First-principles data

We ran r2SCAN+rVV10 on the (10-1) facet of P₄S₆ (tetraphosphorus hexasulfide) in P2₁/c and found that its surface energy is 0.18 J m-2.
We ran r2SCAN on half-Heusler NbCoSb and found that its volume is 17.5 Å³/atom.
When LiInSiS₄ in Imma is calculated with r2SCAN+rVV10, the rigidity modulus is 38 GPa and the tensile modulus is 97 GPa.
When IrPSe in P2₁3 is calculated with r2SCAN+rVV10, the volume is 16.4 Å³/atom.